First-principles data

compound  symmetry  case  functional  remark  result
(100)-oriented Pd₂YSi₂ surface  #139  film thickness 8.2 Å  r2SCAN+SOC  -  work function Φ 4.33 eV
(001)-oriented PdIr₈ surface  #139  film thickness 3.8 Å  r2SCAN  -  density of states within about 0.2 eV of the Fermi energy 1.824 states/eV per atom
RbCl2F  Cm  (010) surface, 4.6 Å film  r2SCAN  -  mean nearest-neighbour (NN) spacing 2.212 Å; height difference between the highest and lowest nuclei in the film 3.705 Å; minimum nearest-neighbour distance 2.020 Å
SrCaMg2Hg4Al4  C2/m  -  PBEsol  -  density of states within about 0.4 eV of the Fermi energy 0.384 states/eV per atom; energy of mixing ΔE_mix (reference states: CaMgHg₂Al₂ and SrMgHg₂Al₂, both in space group P3̄m1) 5.801 meV per atom
Zr₂Hf₂S₅Te₃  #1  neutral Te on the S site (site 4 of 5), 24-atom simulation cell  r2SCAN+D3(BJ)  -  mean outward relaxation of the nearest neighbours around the defect 0.089 Å; greatest distance moved by any host atom 0.116 Å
MgMnC2O6  R-3  Cu substituting for Mn, 1 in 4  r2SCAN  doubtful: the moment doesn't fit the electron count, so bands are partly filled on this k-mesh  net spin magnetization integrated over the cell 15.78 Bohr magnetons; maximum site-projected spin moment 4.415 Bohr magnetons
C₂BiO₃  #12  -  HSE06+D3(BJ)  -  computed width of the largest electronic gap close to EF 3.418 eV; computed E_gap (HOMO-LUMO) 3.418 eV
ZnBeSi₂As₄  #5  -  r2SCAN  -  formation energy per atom -0.28 eV atom⁻¹